Calculated properties

ωB97X-D3(BJ) gives the metathesis reaction InF3 + SiH2I2 → InF2I + SiH2FI in the gas phase a r_In–I (new bond in product 1) of 2.56 Å, a Mayer bond index for the In-I bond formed in the first product of 1.17, a Hirshfeld charge of In in the first product of 0.76 e, a length of the newly formed Si–F bond in the second product of 1.60 Å, a Mayer bond order between the newly bonded Si and F atoms in the second product of 1.11 and a net charge on Si in the second product from Hirshfeld population analysis of 0.39 e.